PBEsol predicts that Tl<sub>5</sub>BiSe<sub>4</sub> (thallium bismuth selenide) [C2/m, #12] has a min. internuclear distance of 2.913 Å. HSE03 gives intermetallic NiCu<sub>2</sub>Al<sub>3</sub>(101) surface [P4/mmm, #123] (11.2 Å thick) a calculated E<sub>gap</sub> of 0.00 eV. r²SCAN+D3(BJ) predicts that CaRhAsF(100) surface [P4/nmm, #129] (10.0 Å thick) has a work function of 3.70 eV. PBEsol predicts that intermetallic Ir<sub>3</sub>Co(11-20) surface [P-6m2, #187] (5.4 Å thick) has a γ<sub>surf</sub> of 3.35 J/m^2. r²SCAN gives a Bi-on-Ge substitution in Hf<sub>2</sub>GeSb [P6<sub>3</sub>/mmc, #194] (1 out of 8) a density of states within about 0.4 eV of the Fermi energy of 0.432 states/eV per atom. HSE06 gives Ca<sub>3</sub>Bi<sub>3</sub>As<sub>2</sub>PS<sub>3</sub> [Cm, #8] a mean atomic volume of 25.4 Å3/atom. PBEsol predicts that the neutral H interstitial in Ca<sub>2</sub>NbN<sub>3</sub> (calcium niobium nitride) [Cmc2<sub>1</sub>, #36] (simulation box of 36 atoms) has a total spin moment m<sub>s</sub> of the cell of 1 μ_B and a largest atomic spin magnetic moment of 0.127 μ_B. r²SCAN+SOC predicts that a Zr-on-Ta substitution (site 2 of 2) in intermetallic Ta<sub>3</sub>W<sub>4</sub>Mo [P4/mmm, #123] (1 out of 12) has a density of states within about 0.4 eV of the Fermi energy of 0.585 states/eV per atom. SevenNet-0 (machine-learned potential) gives a Si-on-Cd substitution in Cu<sub>2</sub>CdSnTe<sub>4</sub> (copper cadmium tin telluride) [I-42m, #121] (1 out of 4) a ΔE<sub>sub</sub> of 1.08 eV. HSE06 predicts that the (100) surface of MoPtNi2 [I4/mmm] (3.7 Å film) has a work function of 5.00 eV. r²SCAN predicts that Pb<sub>2</sub>ZnSnTe<sub>4</sub> (lead zinc tin telluride) [P4/mmm, #123] (remark: doubtful) has a density of states within about 0.4 eV of the Fermi energy of 0.194 states/eV per atom. r²SCAN+SOC predicts that Mo12PtSi3 [Pmmm] has a density of states within about 0.4 eV of the Fermi energy of 0.494 states/eV per atom. HSE06 gives a sheet of AlGeTe3 [Cmc21] (2 layers) a density of states within about 0.2 eV of the Fermi energy of 0.345 states/eV per atom. r²SCAN gives a neutral In-on-Al antisite in In<sub>2</sub>GaAlP<sub>4</sub> (indium gallium aluminum phosphide) [Pc, #7] (simulation box of 32 atoms) a calculated largest E<sub>g</sub> near the Fermi energy of 1.581 eV and a calculated E<sub>LUMO</sub> − E<sub>HOMO</sub> of 1.581 eV. Measurements on undoped Al0.25Ga0.25In0.5P (alloy, F-43m) find a band gap of 2.25 eV (disordered alloy, at direct-indirect crossover composition). r²SCAN gives the (101) surface of Sc2RuZn2 [I4/mmm] (9.4 Å film) a γ<sub>surf</sub> of 1.82 J/m^2. MS1 predicts that silicon-site gallium (Ga_Si) in YMn2Si2 [I4/mmm, no. 139] (dopant: Ga, 10%) has a density of states within about 0.4 eV of the Fermi energy of 0.501 states/eV per atom, a spin polarisation near the Fermi level of -30.72 %, a total spin moment m<sub>s</sub> of the cell of 20.56 μ_B and a largest atomic spin magnetic moment of 2.334 μ_B. PBEsol predicts that a Fe-on-Ti substitution (8-fold site) in Ti<sub>5</sub>Ge<sub>3</sub> (titanium germanide) [P6<sub>3</sub>/mcm, #193] (1 out of 20) (remark: doubtful) has a total spin moment m<sub>s</sub> of the cell of 1.997 μ_B. HSE06 predicts that intermetallic Au<sub>4</sub>Ag<sub>3</sub>Sn<sub>2</sub>(001) surface [C2/m, #12] (17.1 Å thick) has a work function of 4.24 eV. HISS+SOC gives a thin (100)-oriented layer of Y<sub>2</sub>IrSi<sub>2</sub> (yttrium iridium silicide) (around 13 Å in thickness, indices relative to the ordered structure's axes, outermost Y exchanged for Sc) a density of states within about 0.2 eV of the Fermi energy of 0.425 states/eV per atom. rVV10 predicts that a 2D sheet of AgP<sub>2</sub>VS<sub>6</sub> [P2/c, #13] (1-layer-thick film) (remark: not the ground state) has a largest atomic spin magnetic moment of 1.712 μ_B. r²SCAN+SOC gives a Zr-on-Ta substitution in intermetallic TaVW<sub>4</sub>Mo<sub>2</sub> [P-4m2, #115] (1 out of 4) a density of states within about 0.4 eV of the Fermi energy of 0.457 states/eV per atom. PBEsol predicts that the (110) surface of MgCd<sub>4</sub>O<sub>5</sub> (magnesium cadmium oxide) [I4/mmm, #139] (6.9 Å thick) has a VBM depth below vacuum of 4.75 eV. r²SCAN predicts that a neutral H interstitial in In4NAs2Sb [R3m] (32-atom cell) has a greatest distance moved by any host atom of 0.916 Å. r²SCAN predicts that the (001) surface of Mo3Pd2N [P4132] (6.8 Å film) has a density of states within about 0.2 eV of the Fermi energy of 0.699 states/eV per atom.